First-principles data

MoVS3Te (P3m1) / rVV10 / net magnetic moment: 0.13 μB per atom
B3AlAsSb3 (R3m) / PET-OMAD-S (machine-learned potential) / bulk modulus: 85 GPa
NaAlHfO4 (I-4), at the lattice parameters of NaAlVO4 / DFT (r2SCAN) / mean distance to the nearest neighbour: 1.846 Å / mean distance from the Hf site to its 4 nearest neighbours: 1.941 Å
RuPt (P4/mmm) / DFT-PBEsol / volume: 14.1 Å³ per atom
NaLi2BiBr6 (R-3) / PET-OMat-S (machine-learned potential) (remark: without LO-TO splitting) / highest zone-center phonon frequency: 242 cm⁻¹
HgCrF6 (R-3) / vdW-DF-cx / net magnetic moment: 0.25 μB per atom
Sc4Ga3N7 (Immm) / DFT (r2SCAN) / mean electron effective mass: 0.45 electron masses
Cs2Rb2OAt2 (I4/mmm) / hybrid DFT (HSE06) / volume: 46.1 Å³ per atom
K2LiScI2Br4 (I4/m) / hybrid DFT (HSE06) / calculated band gap: 4.15 eV
TaGeSi (Fdd2), at the lattice parameters of MoGeSi / DFT (r2SCAN) / mean distance to the nearest neighbour: 2.559 Å / mean distance from the Ta site to its 10 nearest neighbours: 2.684 Å
CsLiTeCl6 (P312), pressure: 8 GPa / DFT-PBEsol / volume: 23.8 Å³ per atom
GaBN2 (P-4m2) / mBEEF (remark: doubtful: the cell and its end members may not have kept one structure) / energy of mixing from BN and GaN in the F-43m structure: 345.7 meV/atom